Simulation summary

At the PBE0 level, triclinic Y3GaSe4S2 in P1, no. 1 shows a calculated smallest direct gap of 3.219 eV.

According to DFT-HSE06, orthorhombic Ga2Al3As4Sb in Imm2, no. 44 has a calculated smallest direct gap of 1.565 eV.

According to evGW0@r2SCAN, orthorhombic MgCd2Hg2Te5 in Imm2, no. 44 (under biaxial strain of +4.5% in the (001) plane) has a calculated smallest direct gap of 0.747 eV.

According to DFT-PBEsol, NaIn3Sb2Te2 in P-4m2 (remark: doubtful: the gap is so narrow that the bands may be crossed or inverted) has a calculated smallest direct gap of 0.082 eV.

At the r2SCAN-L level, orthorhombic carbon dioxide in Pbcn, no. 60 (P = 3 GPa) shows a calculated smallest direct gap of 6.974 eV.

According to DFT-HSE06, CdPb3S3Se in R3m (on the lattice of MgPb3S3Se) has a calculated smallest direct gap of 1.124 eV.

At the DFT-HSE06 level, orthorhombic Na2SnS2Te in Imm2, no. 44 (at the lattice parameters of Ag2SnS2Te) shows a calculated smallest direct gap of 2.645 eV.

According to DFT-HSE06, orthorhombic Sr2TaNO3 in Immm, no. 71 (under biaxial strain of -1.5% in the (001) plane) has a calculated smallest direct gap of 1.768 eV, an energy relative to the unstrained cell of 7.301 meV/atom and a mean in-plane stress, positive in tension of -5.441 GPa.